Computed values

Q: What does r2SCAN give for LaSiO (space group R-3m)?
A: The volume is 20.2 Å³ per atom.

Q: What does r2SCAN give for Pa3Ru2RhSn3 (space group P-62m)?
A: The spin polarisation of the current, negative for the minority spin is 1 %, the lowest plasma frequency of any direction is 1.43 eV, the highest plasma frequency of any direction is 2.56 eV, the resistivity times mean free path is 32.5 10⁻¹⁶ Ω m², the resistivity times mean free path, along the best axis is 17.3 10⁻¹⁶ Ω m² and the resistivity times mean free path, along the worst axis is 57.8 10⁻¹⁶ Ω m².

Q: What does r2SCAN+rVV10 give for Lu2PtC (space group R-3m)?
A: The volume is 17.8 Å³ per atom.

Task: estimate the r2SCAN+rVV10 result for cadmium sulfide (space group P4/nmm).
Answer: formation energy -0.60 eV per atom
In experiments on CdS (hexagonal, P63mc), the formation enthalpy is -161.9 kJ/mol.

Q: What does r2SCAN give for MgZnAl2Sb2Te2 (space group Pm)?
A: The density is 4.40 g/cm³ and the cohesive energy is 3.01 eV/atom.

Task: estimate the r2SCAN result for a PrRe4Si2(010) slab (space group Cmmm).
Answer: surface energy 1.57 J/m²

Q: What does r2SCAN give for W2MoB6 (space group Cmcm)?
A: The reflectance at 58.4 nm by TDDFT is 45.7 %, the reflectance at 30.4 nm by TDDFT is 0.57 %, the depth of absorption at 58.4 nm by TDDFT is 6.3 nm and the depth of absorption at 30.4 nm by TDDFT is 19.5 nm.

Task: estimate the Meep, on r2SCAN with the gap of HSE06 result for LiCaTiTaO6 (space group P21).
Answer: efficiency of a flat lens's zone at 365 nm 75 %

Task: estimate the r2SCAN result for LiZnTiVN4 (space group Pc).
Answer: theoretical band gap 2.01 eV

Q: What does r2SCAN+rVV10 give for the (001) surface of Cs2BrCl5 (space group P21/m)?
A: The surface energy is 0.19 J/m².

Q: What does r2SCAN give for CrVO4-type indium phosphate (space group Cmcm)?
A: The theoretical least direct gap is 3.55 eV.

Q: What does r2SCAN+rVV10 give for a Cd7SiAs6(111) slab (space group P213)?
A: The surface energy is 0.60 J/m².

Task: estimate the r2SCAN result for Mn7Fe2S8 (space group R-3m).
Answer: formation energy -0.86 eV per atom

Task: estimate the linear response in r2SCAN result for Pd2B (space group Pnnm) (spin-orbit: if heavy).
Answer: electron-phonon coupling λ 0.33

Task: estimate the r2SCAN+rVV10 result for an AgSn2SbTe2Se2(100) slab (space group Cmmm).
Answer: surface energy 0.32 J/m²

Task: estimate the r2SCAN, for the best-conducting or the mean polarisation result for ZnHf2S4 (space group Fd-3m).
Answer: energy of the lowest plasmon for the best-conducting or the mean polarisation 1.85 eV

Q: What does r2SCAN+rVV10 give for GeSi2 (space group I-4m2)?
A: The magnetic moment is 0.00 μB per atom.

Task: estimate the r2SCAN result for a NiPd3O8(20-1) slab (space group C2/m) (NSP calculation).
Answer: surface energy 1.60 J/m²

Task: estimate the PBEsol result for Li2BaSiS4 (space group I-42m).
Answer: density 3.00 g/cm³ and energy above competing phases -15 meV/atom

Q: What does r2SCAN, from the Fermi surface give for SrAu4Zn (space group P-6m2)?
A: The mean plasma frequency is 5.99 eV.

Task: estimate the r2SCAN+rVV10 result for an ordered Hg0.25Cd0.75Se(001) slab (space group P-4m2) (remark: may be polar).
Answer: surface energy 1.35 J/m²

Q: What does r2SCAN+rVV10 give for Bi2Sb (space group Imma)?
A: The magnetic moment is 0.00 μB per atom.

Task: estimate the r2SCAN+U+rVV10 result for Co7Si12O24Cl14 (space group P-3).
Answer: density 2.80 g/cm³ and energy above competing phases 34 meV/atom

Q: What does the bands' velocities (r2SCAN, with PBEsol's spin-orbit correction) give for BaPt3Zn2 (space group P6/mmm) (spin-orbit: if heavy)?
A: The plasma energy in r2SCAN, with any correction for spin-orbit coupling is 4.84 eV.

Q: What does r2SCAN give for PdPt4S5 (space group P42/mmc) (temperature: 300)?
A: The lattice thermal conductivity along c at 300 K by the Boltzmann equation in r2SCAN is 27.44 W/(m K).

Task: estimate the r2SCAN, with HSE06's ε∞ result for Ti2Ta3V3O16 (space group P1).
Answer: static dielectric constant 63.1

Task: estimate the Boltzmann equation in PET-MAD, on a structure that the potential relaxed and DFT didn't, with Rh's mass set to 192.2 result for MgRhIrS4 (space group Imma) (temperature: 300, mass of: Rh, mass: 192.2).
Answer: share of the lattice thermal conductivity that is tunnelling between modes at 300 K by the Boltzmann equation in a learned potential, with one element's mass changed 0.83 %, share of the heat-carrying phonons' scattering that is by four-phonon collisions at 300 K by the Boltzmann equation in a learned potential, with one element's mass changed 2.3 %, free path beyond which half of the heat is carried at 300 K by the Boltzmann equation in a learned potential, with one element's mass changed 191.8 nm, lattice thermal conductivity along a at 300 K by the Boltzmann equation in a learned potential, with one element's mass changed 19.24 W/(m K), lattice thermal conductivity along b at 300 K by the Boltzmann equation in a learned potential, with one element's mass changed 18.50 W/(m K) and lattice thermal conductivity along c at 300 K by the Boltzmann equation in a learned potential, with one element's mass changed 18.04 W/(m K)

Q: What does r2SCAN give for BaIrF6 (space group R-3)?
A: The highest vibration at Γ, without the longitudinal shift is 612 cm⁻¹.

Q: What does HSE06 give for EuTa2WS6 (space group Amm2)?
A: The theoretical band gap is 1.60 eV.

Task: estimate the r2SCAN result for a Sc3ReOs2Ge2B(011) slab (space group Amm2).
Answer: surface energy 1.99 J/m²

Q: What does r2SCAN give for K2GaAlO4 (space group Pbca)?
A: The shear modulus is 38 GPa and the Young's modulus is 96 GPa.

Q: What does r2SCAN give for YB2C3 (space group Cmmm) (spin-orbit: if heavy)?
A: The phonon-limited resistivity at 300 K along the best direction in r2SCAN, with any correction for spin-orbit coupling is 14.45 μΩ cm, the ratio of the highest to the lowest resistivity by direction in r2SCAN, with any correction for spin-orbit coupling is 3.77, the phonon-limited resistivity at 77 K by Ziman's formula in r2SCAN, with any correction for spin-orbit coupling is 1.38 μΩ cm, the rise of the phonon-limited resistivity with temperature at 300 K in r2SCAN, with any correction for spin-orbit coupling is 0.491 % per K, the Drude lifetime of the electrons at 300 K in r2SCAN, with any correction for spin-orbit coupling is 14.9 fs and the plasma energy in r2SCAN, with any correction for spin-orbit coupling is 4.12 eV.